Computed values

## BaInAl [Pnma]
DFT (r2SCAN) results
bulk modulus: 36 GPa

## cubic Au1 In1 Pt1 Sc1 [F-43m, cubic]
DFT (r2SCAN) results
bulk modulus: 136 GPa

## tetragonal Al1 Co2 Hf2 Ir2 Zn1 [P-4m2, tetragonal]
DFT (r2SCAN) results
bulk modulus: 191 GPa

## orthorhombic Dy6 Ni2 Sn1 [Immm, orthorhombic]
DFT (r2SCAN) results
bulk modulus: 60 GPa

## C12H18MnO14S2 [P-1]
r2SCAN+U+rVV10 results
bulk modulus: 21 GPa

## tetragonal Ag2 Cu1 Ge1 S4 [I-4, tetragonal]
DFT (r2SCAN) results
bulk modulus: 70 GPa

## FePdF6 [R-3]
r2SCAN+U results
bulk modulus: 35 GPa

## orthorhombic Au1 Mn1 Pd4 [Cmmm, orthorhombic]
DFT (r2SCAN) results
bulk modulus: 165 GPa

## C6H6CuN2O4 [C2/c]
r2SCAN+rVV10 results
bulk modulus: 32 GPa

## SrRh2GeP [I4mm]
DFT (r2SCAN) results
bulk modulus: 77 GPa

## MoO3 [P63]
DFT (r2SCAN) results
bulk modulus: 78 GPa

## orthorhombic Al6 Fe6 Y1 [Immm, orthorhombic]
DFT (r2SCAN) results
bulk modulus: 119 GPa

## tetragonal Al1 Ba1 Sr1 [I4mm, tetragonal]
DFT (r2SCAN) results
bulk modulus: 17 GPa

## orthorhombic Hf1 Mn1 Ta1 [Imma, orthorhombic]
DFT (r2SCAN) results
bulk modulus: 130 GPa

## epsilon-tungsten semicarbide
DFT (r2SCAN) results
bulk modulus: 354 GPa

## Ca2MgIr4Sn3 [P-4m2]
DFT (r2SCAN) results
bulk modulus: 115 GPa